Simulation summary

LaLuP2 [#123] by PET-MAD-S 1.6 (machine-learned potential) => shear modulus (VRH average) 55.86 GPa, polycrystalline Young's modulus (Hill) 137.4 GPa, elastic constant C11 155.1 GPa, elastic constant C12 75.25 GPa, elastic constant C13 25.50 GPa, elastic constant C33 201.6 GPa
CdBi2PbO6 [R3] by r2SCAN (remark: doubtful) => electron effective mass 3.77 mₑ
Nb4W3Mo2 [#164] by MACE-MPA-0 (machine-learned potential) => bulk modulus B 276 GPa
Zr2NiAg [#225] by PET-OMat-S (machine-learned potential) => atomic volume 18 Å³ per atom
AlS [#166], constrained to the GaS lattice by r2SCAN+rVV10 => theoretical minimum direct band gap 2.787 eV
Ti2MoSn [#40] by r2SCAN+SOC => atomic volume 17 Å³ per atom
FeSeS [#31] by PET-OMat-S (machine-learned potential) => lowest optical-branch frequency at the BZ center (negative for an imaginary mode) 161.2 1/cm, lattice thermal conductivity at 300 K, averaged over x, y and z 24.36 W/(m K), average κL at 300 K (isotopically pure) 27.06 W/(m K)
Hg3In3As2PSe3 [#8] by r2SCAN+rVV10 (remark: doubtful: it includes the strain energy of another functional's geometry) => formation enthalpy -0.3 eV per atom